First-principles data

CaMg<sub>4</sub>ZnN<sub>4</sub> (P-31m, No. 162)
functional: r2SCAN meta-GGA
net magnetic moment μ: 0.0 μ_B/atom

Y3Sb (P42/n)
functional: GGA-PBEsol
cell volume per atom: 29 Å³/atom

GeSi2O6 (C2/c)
functional: r2SCAN meta-GGA
cell volume per atom: 11 Å³/atom

Al<sub>2</sub>Cr<sub>3</sub>O<sub>12</sub> (Pbcn, No. 60)
functional: r2SCAN meta-GGA
cell volume per atom: 11 Å³/atom

RuOsP<sub>4</sub> (P2/m, No. 10)
functional: r2SCAN+rVV10
heat of formation: -0.7 eV per atom

NaBaAgSiO<sub>4</sub> (P2<sub>1</sub>3, No. 198)
functional: HSE06 hybrid DFT
calculated E<sub>g</sub>^dir: 3.62 eV
calculated E<sub>g</sub>^SOC: 3.56 eV

SrCdO2 (R-3m)
functional: r2SCAN meta-GGA
mass density: 6.49 g/cm³
energy above the lowest-energy combination of other phases: 23 meV per atom
cohesive energy (E<sub>coh</sub>): 4.24 eV per atom

BaSrYCu<sub>4</sub>O<sub>8</sub> (Amm2, No. 38)
functional: r2SCAN meta-GGA
maximum on-site magnetic moment: 0.47 μB
magnetization: 0.00 T
absolute DOS spin polarization at E<sub>F</sub>: 0.00 %
energy change from FM to the most stable non-FM ordering: -37 meV per magnetic atom

Sc<sub>4</sub>SbAs<sub>3</sub> (Pmm2, No. 25), spin polarization neglected
functional: r2SCAN+rVV10
cell volume per atom: 22 Å³/atom

NaAgBeSiS4 (I-4), (100) surface
functional: r2SCAN meta-GGA
ionization potential (IP): 6.0 eV

Ca<sub>8</sub>Ni<sub>15</sub>SiO<sub>24</sub>(O<sub>2</sub>)<sub>8</sub> (Pm, No. 6)
functional: r2SCANh
heat of formation: -1.5 eV per atom

TmAg3Cl6 (#148)
functional: r2SCAN meta-GGA
cell volume per atom: 25 Å³/atom

SnTe (Cmcm, No. 63)
functional: r2SCAN+rVV10
heat of formation: -0.3 eV per atom
measured: SnTe (Fm-3m): formation enthalpy = -61.9 kJ/mol (298.15 K)

RuGe (Pm-3m, No. 221)
functional: r2SCAN meta-GGA
shear modulus of elasticity: 75.1 GPa
E-modulus: 204 GPa

Mg<sub>4</sub>Ir<sub>7</sub>Si<sub>6</sub> (Im-3m, No. 229), (111) surface plane
functional: r2SCAN meta-GGA
E<sub>vac</sub> − E<sub>F</sub>: 4.7 eV

Mg<sub>3</sub>In<sub>2</sub>Si<sub>3</sub>O<sub>12</sub> (Pnma, No. 62)
functional: GGA-PBEsol
cell volume per atom: 12 Å³/atom

In3AlO6 (Pna21)
functional: r2SCAN meta-GGA
net magnetic moment μ: 0.0 μ_B/atom

Be3AsN (Pm-3m), (210) surface
functional: r2SCAN meta-GGA
remark: perhaps lowered by a distortion
surface energy γ: 0.0 J m⁻²

HgWSe2 (P63/mmc)
functional: HSE06 with spin-orbit coupling
calculated energy band gap: 0.6 eV

Cs<sub>8</sub>Zr<sub>3</sub>Ti<sub>11</sub>GeTaAsO<sub>35</sub> (P1, No. 1)
functional: G0W0 with spin-orbit coupling
calculated energy band gap: 3.6 eV

Y<sub>3</sub>InN (Pm-3m, No. 221), (100) surface plane
functional: r2SCAN meta-GGA
surface energy γ: 1.2 J m⁻²

LiGaSe2 (P3m1), (11-22) surface
functional: r2SCAN+rVV10
surface energy γ: 0.4 J m⁻²

Ba<sub>24</sub>AuIn<sub>16</sub>P<sub>31</sub> (P1, No. 1)
functional: r2SCAN meta-GGA
heat of formation: -1.0 eV per atom

Fe2PN3 (Cmc21)
functional: r2SCAN meta-GGA
mass density: 4.92 g/cm³
energy above the lowest-energy combination of other phases: -30 meV per atom
cohesive energy (E<sub>coh</sub>): 4.81 eV per atom

KPt<sub>2</sub> (Fd-3m, No. 227)
functional: r2SCAN meta-GGA
heat of formation: -0.3 eV per atom

Hf<sub>6</sub>Zr<sub>3</sub>N (Cmc2<sub>1</sub>, No. 36)
functional: r2SCAN meta-GGA
shear modulus of elasticity: 67 GPa
E-modulus: 169 GPa

RuGe<sub>2</sub> (C2/m, No. 12)
functional: r2SCAN meta-GGA
net magnetic moment μ: 0.0 μ_B/atom

MnFeCo<sub>2</sub> (P4/mmm, No. 123)
functional: r2SCAN meta-GGA
current spin polarization P (majority minus minority): 89 %
smallest principal plasma frequency: 4.42 eV
highest Drude plasma frequency along any direction: 4.60 eV
resistivity × mean free path (ρλ): 14.9 10⁻¹⁶ Ω m²
resistivity times electron mean free path along the axis where the product is smallest: 13.8 10⁻¹⁶ Ω m²
product of bulk resistivity and mean free path along the least favourable axis: 15.6 10⁻¹⁶ Ω m²

TaNbN<sub>2</sub> (P-6m2, No. 187), (10-11) surface plane
functional: r2SCAN meta-GGA
surface energy γ: 3.0 J m⁻²

La<sub>4</sub>O<sub>4</sub>SeS<sub>2</sub> (Amm2, No. 38)
functional: r2SCAN+rVV10
splitting between the lowest and next conduction bands at the conduction band minimum: 0.77 eV
minimum VB1–VB2 splitting over states near the VBM: 0.10 eV
effective hole mass m<sub>h</sub>* along the direction of smallest mass: 0.64 m₀
m<sub>h</sub>* along the heaviest direction: 3.47 m₀
abs(E<sub>v</sub>↑ − E<sub>v</sub>↓): 0.00 eV
splitting between the top two valence bands at the VBM: 0.20 eV

Ni11Ge3Si3 (Pmn21)
functional: r2SCAN meta-GGA
heat of formation: -0.4 eV per atom

GaTi<sub>2</sub>VO<sub>8</sub> (Cmce, No. 64)
functional: r2SCAN+rVV10
calculated energy band gap: 1.4 eV